CsScSe2 (space group R-3m) by HISS => calculated lowest direct bandgap 3.379 eV
AsB2Bi (space group R3m), -1% uniaxial strain along [11-20] by HSE => calculated lowest direct bandgap 0.836 eV
In2O4Zn (space group Cmcm) by r²SCAN => calculated lowest direct bandgap 1.408 eV
GeS2-II by GW (G₀W₀@PBEsol) => calculated lowest direct bandgap 3.914 eV